compound	space group	case	experiment	method	result
SnSiO4 (100)	Pmn21	film thickness 9.0 Å	-	HSE06@PBE	computed E_g^dir 1.960 eV
PAsO4	Pnma	sheet, 1 layer	-	HSE06@PBE	VBM depth below vacuum 10.0 eV
SnSi3CGe3	Cm	(010) surface, 11.4 Å film	-	DFT-PBEsol	γ_surf 1.1 J m⁻²
La2PI2	P-3m1	2D form, 1 layer thick	-	optB88-vdW	computed E_gap 0.0 eV
Hf2ZrSnO8	Cm	-	-	DFT (r2SCAN)	computed E_gap 4.5 eV
BaPCl	Cc	-	-	DFT-PBEsol	unit-cell edge length a 9.180 Å; b-axis lattice constant 4.739 Å; unit cell dimension c 9.191 Å; ρ 3.826 g/cm^3; mean nearest-neighbor separation 2.544 Å; conventional-cell β 117.8 °
Ga2AlP3 (100)	I-4m2	film thickness 5.8 Å	-	PET-MAD-S 1.6+D3(BJ) (machine-learned potential)	γ_surf 1.1 J m⁻²
aluminum arsenide (110)	-	film thickness 6.1 Å	AlAs (F-43m): ionisation energy = 6 eV	DFT-PBEsol	VBM depth below vacuum 5.4 eV